First-principles data

## orthorhombic Fr2KH3 in Immm
r2SCAN+rVV10 results
electron effective mass: 0.46 m_e